Crystal & Symmetry & measured & Functional & Static dielectric constant ε$_0$ \\
\hline
zirconium iodide (ZrI$_2$) & No. 194 & - & HSE06+D3 & 11.6 \\
MoS2 & P63/mmc & static permittivity 6.28 (2H, single crystal, along c, 298 K, derived from single-oscillator fit, infrared reflectance) & LDA & 12.9 \\
stannite ZnCu$_2$SiTe$_4$ & No. 121 & - & r²SCAN+rVV10 & 12.7 \\
lanthanum gallium nitride (LaGaN$_2$) & No. 122 & - & r²SCAN+rVV10 & 27.4 \\
SbSeI & No. 62 & - & r²SCAN+rVV10 & 62.3 \\
hafnium chloride (Hf$_3$Cl$_{10}$) & No. 2 & - & PBEsol & 5.8 \\
ScBiB$_2$S$_6$ & No. 148 & - & r²SCAN+rVV10 & 24.4 \\
TaTe$_2$O$_6$Cl & No. 2 & - & r²SCAN+rVV10 & 51.9 \\
InZnPO$_4$ & No. 33 & - & r²SCAN+rVV10 & 17.3 \\
Ra2SrF6 & Immm & - & HSE06 & 8.5 \\
HfLuO$_3$F & No. 2 & - & r2SCAN & 13.5 \\
tetradymite-type Bi$_2$TeSe$_2$ & - & - & r²SCAN+rVV10 & 73.3 \\
potassium tin arsenide (KSnAs) & No. 186 & - & r2SCAN & 11.4 \\
thallium niobium chloride (TlNbCl$_6$) & No. 15 & - & r²SCAN+rVV10 & 19.5 \\
LiTaB$_2$O$_6$ & No. 148 & - & HSE06 & 29.3 \\
Na5Li4Ta3S12 & I-42m & - & r2SCAN & 6.6 \\
TiPN3 & Amm2 & - & r2SCAN & 25.5 \\
half-Heusler TiIrAs & F-43m & - & r2SCAN & 24.2 \\
zinc tin sulfide (ZnSnS$_2$) & No. 62 & - & r2SCAN & 14.3 \\
VAlO$_2$F$_4$ & No. 7 & - & r²SCAN+rVV10 & 12.3 \\
Sm$_3$WO$_9$B & No. 173 & - & r2SCAN & 14.7 \\
YBa$_2$AsO$_6$ & No. 225 & - & r2SCAN & 18.9 \\
rhombohedral TiBaO$_3$ & No. 160 & static permittivity 500 (trigonal perovskite, 173 to 203 K, approximate, below 100 MHz) & r2SCAN & 38.9 \\
copper niobium chloride (CuNbCl$_6$) & No. 148 & - & r2SCAN & 26.9 \\
sodium beryllium phosphide (NaBe$_4$P$_3$) & No. 164 & - & r²SCAN+rVV10 & 14.4 \\
sodium bismuth selenide (NaBiSe$_2$) & No. 166 & - & r2SCAN & 46.5 \\
lithium calcium lanthanum chloride (LiCaLaCl$_6$) & No. 143 & - & r²SCAN+rVV10 & 13.4 \\
polar orthorhombic ZrO$_2$ & - & ZrO2 (phase not stated): static permittivity 25 (gate dielectric) & r2SCAN & 25.8 \\
sodium strontium cobalt hydride (NaSrCoH$_6$) & No. 216 & - & r2SCAN & 8.0 \\
NaScF4 & Cc & - & r2SCAN & 8.9 \\
ordered Cs$_{0.2}$Na$_{0.4}$Li$_{0.4}$Cl & No. 38 & - & r2SCAN & 5.8 \\
Pb$_2$P$_2$S$_6$ & No. 14 & - & r²SCAN+rVV10 & 35.6 \\